PBE gives Sr3NbTi2O9 [P4/mmm] ((001) in-plane biaxial strain of -4.5%, no out-of-plane cell relaxation) an energy relative to the unstrained cell of 78.52 meV/atom and a mean in-plane stress, positive in tension of -24.69 GPa. PET-OMat-S (machine-learned potential) predicts that GaAl5Sb3As3 [P3m1] has a formation energy of -0.26 eV per atom. PBE+D3(BJ) predicts that Bi2Te3 [R-3m] (-1% biaxial strain in the (0001) plane) has a strain normal to the (0001) plane of 1.070 %. HSE06@PBE gives ordered CsGeBr1.5I1.5 [Cm] a calculated smallest direct gap of 0.854 eV. PBE predicts that TiSiC2 [P63mc] has a formation energy of -0.14 eV per atom. MACE-MPA-0 (machine-learned potential) gives zeta′-Ag2Ga (external pressure of 1.5 GPa) a volume of 17.0 Å³ per atom. r²SCAN gives PbSiCSn [Pmn21] a density of states within about 0.2 eV of the Fermi level of 0.354 states/eV per atom. SevenNet-0 (machine-learned potential) gives YbZrS2F2 [P4mm] a volume of 15.2 Å³ per atom. MEAM (force field) gives Fe4CoNi3 [I4/mmm] (uniaxial strain ∥ [001]: +3%) an energy relative to the unstrained cell of 6.390 meV/atom and a uniaxial stress, positive in tension of 6.032 GPa. LDA gives ordered Sb2S1.5Te1.5 [C2/m] (+2% equibiaxial strain in (001)) an energy relative to the unstrained cell of 4.556 meV/atom and a mean in-plane stress, positive in tension of 1.238 GPa. PBE0 gives ordered Ba0.5Sr0.5Hf0.5Zr0.5O3 [Pmmm] a calculated smallest direct gap of 5.814 eV. PET-OMat-S (machine-learned potential) gives Fe3Co5 [Pmm2] a formation energy of 0.05 eV per atom.